First-principles data

1. Ba2SiGeF12 (C2/m, No. 12): GGA-PBEsol average Si-site bond length (6 nearest neighbors) 1.715 Å
2. HfZrSi2O8 (C2/m): GGA-PBE average Si-site bond length (6 nearest neighbors) 1.857 Å
3. Ti3Mo3Si5 (Cm): GGA-PBE average Si-site bond length (6 nearest neighbors) 2.533 Å
4. Sn3SiO8 (P2/m): GGA-PBE average Si-site bond length (6 nearest neighbors) 1.880 Å
5. SnSiS2Se2 (P2/m): PBE+D3(BJ) average Si-site bond length (6 nearest neighbors) 2.449 Å